Computed values

LAK on r²SCAN geometries predicts that an O atom (bonded to 1 In and 2 Ga; 2.78 Å from the defect) at interstitial H (charge +1; as a hydroxyl; nearest metals Ga at 2.3 Å, Zn at 2.5 Å, In at 2.6 Å, Ga at 2.8 Å and Zn at 3.4 Å) in InGaZnO4 in a low-density amorphous state at 5.24 g/cm³ (remark: such values missed their lab check; a learned potential made the glass; includes a lasting rearrangement of the glass) has a quadrupole coupling C_Q of ¹⁷O of 5.35 MHz.
r2SCAN meta-GGA gives an O atom (bonded to 1 In, 2 Ga and 1 Zn at 1.81 to 2.32 Å) in In-Ga-Zn oxide (amorphous, 1:3:6 metal atomic ratio) (defect-free, quenched sample 2) (remark: such values missed their lab check; a learned potential made the glass) a quadrupole coupling C_Q of ¹⁷O of -4.25 MHz and a field-gradient asymmetry η of 0.66.
HSE06 on r²SCAN geometries gives an O atom (bonded to 3 In and 1 Ga; 2.92 Å from the defect) at an O vacancy (charge 0; the missing O was bonded to 3 In and 1 Ga; nearest metals Ga at 1.5 Å, In at 1.8 Å, In at 2.4 Å, In at 3.3 Å and Ga at 3.3 Å) in amorphous indium gallium oxide with an atomic In:Ga ratio of 3:1 (remark: such values missed their lab check; a learned potential made the glass) a quadrupole coupling C_Q of ¹⁷O of 3.41 MHz.
HSE06 on r²SCAN geometries gives an O atom (bonded to 2 Ga and 1 Zn at 1.84 to 1.91 Å) in amorphous Ga-Zn oxide (Ga:Zn = 2:1) (defect-free, quenched sample 1) (remark: such values missed their lab check; a learned potential made the glass) a quadrupole coupling C_Q of ¹⁷O of 5.86 MHz.
HSE06 on r²SCAN geometries gives an O atom (bonded to 2 In and 2 Zn; 3.03 Å from the defect) at an O vacancy (charge 0; the missing O was bonded to 2 In and 2 Zn; nearest metals Zn at 1.7 Å, In at 1.8 Å, In at 2.1 Å, Zn at 2.9 Å and Zn at 3.5 Å) in amorphous indium zinc oxide with an atomic In:Zn ratio of 1:2 (remark: such values missed their lab check; a learned potential made the glass; it may ionize in a larger cell) a quadrupole coupling C_Q of ¹⁷O of 1.65 MHz.
r2SCAN meta-GGA predicts that an O atom (bonded to 4 In; 2.91 Å from the defect) at an O vacancy (charge +2; the missing O was bonded to 4 In; nearest metals In at 1.9 Å, In at 2.3 Å, In at 2.6 Å, In at 2.8 Å and In at 3.0 Å) in amorphous In2O3 (remark: such values missed their lab check; a learned potential made the glass) has a quadrupole coupling C_Q of ¹⁷O of 1.30 MHz and a field-gradient asymmetry η of 0.84.
HSE06 on r²SCAN geometries gives an O atom (bonded to 4 In at 2.09 to 2.40 Å) in amorphous In-Ga-Zn oxide (In:Ga:Zn = 3:1:2) (defect-free, quenched sample 6) (remark: such values missed their lab check; a learned potential made the glass) a quadrupole coupling C_Q of ¹⁷O of 2.06 MHz.
r²SCAN with semicore states predicts that an O atom (bonded to 2 In, 1 Ga and 1 Zn at 1.88 to 2.21 Å) in In-Ga-Zn oxide (amorphous, 2:3:1 metal atomic ratio) (defect-free, quenched sample 2) (remark: such values missed their lab check; a learned potential made the glass) has a quadrupole coupling C_Q of ¹⁷O of 2.44 MHz.